DFT results

## reaction Al(CH3)3* → Al(CH3)2* + CH3* on Al/Ni-terminated NiAl(110) precovered with 8.5 CO per nm², simulation cell of 0.94 nm² in the surface plane
RPBE//rev-vdW-DF2 results
remark: the barrier may be far too high, as the top wasn't joined to the reactant; no saddle, as the path falls straight to the products
highest energy on the proposed pathway, referenced to products adsorbed on separate slabs: 0.41 eV

## SiH$_2$Br$_2$(a) → SiHBr$_2$(a) + H(a) on the Si-terminated (112) face of the tetragonal polymorph of WSi$_2$
harmonic transition-state theory on RPBE//rev-vdW-DF2 results
log10(k$_{rev}$/s⁻¹) at 300 °C, per site at unit coverages: -3.9
log10 of the reactive sticking coefficient at 300 °C: -11.7

## orthorhombic TiSi$_2$ in Cmcm, #63, H$_{\mathrm{i}}$ migration, parallel to [100] (direction of maximum diffusivity), quantum tunneling not included
r2SCAN+rVV10 + harmonic transition-state theory on rescaled r2SCAN geometries and vibrations results
remark: not checked against measurements; most of the impurity would be trapped at vacancies, so a measured diffusivity would be lower
log₁₀ D (D in m²/s) at 100 °C: -9.7
log₁₀ D (D in m²/s) at 400 °C: -8.1
log₁₀ D (D in m²/s) at 800 °C: -7.4
diffusion E$_a$ (local Arrhenius slope, 400 °C): 0.26 eV
log₁₀[D₀/(m² s⁻¹)] at 400 °C: -6.2

## Si-terminated fluorite CoSi2(111) roughened by a half-monolayer strip of its own atoms between two straight steps, cut with its top layer 0.77 Å above the next (Co) layer, steps about 13.0 Å apart, 98 Å² surface cell
r2SCAN meta-GGA results
remark: not checked against measurements
k∥-conserving fraction of electron reflection: 0.23
electron interband reflection coefficient: 0.49

## the reaction RhF6* + Zn* → RhF5* + ZnF* on Rh(111)
harmonic transition-state theory on RPBE//rev-vdW-DF2 results
remark: the path may rise further; only an estimate, as no saddle converged
log10(k$_{rev}$/s⁻¹) at 300 °C, per site at unit coverages: -1.6

## atomic O adsorbed on hydroxylated α-Al2O3(1-102), with 4.1 terminal OH and 4.1 bridging OH per nm², coverage 0.82 per nm²
r2SCAN+rVV10 results
remark: not checked against measurements; a bond of the surface opens
adsorption energy E$_{ads}$ (negative = exothermic): -2.52 eV
adsorption energy relative to ½ O$_2$: 0.31 eV

## clean silicon (001) 2×1 surface with one gallium atom just beneath the site, reaction PH3(g) → PH2* + H* (dissociative adsorption) at the two atoms of one dimer (bare Si and bare Si), 2.36 nm² slab cell
r2SCAN+rVV10 results
remark: this method missed its lab check on barriers
transition-state energy relative to the separated reactants: -0.56 eV
energy barrier of the reverse step: 1.76 eV

## the reaction NH2NH* → NH2* + NH* on N/Ti-terminated TiN(100)
RPBE//rev-vdW-DF2 results
activation energy from the adsorbed reactant: 0.84 eV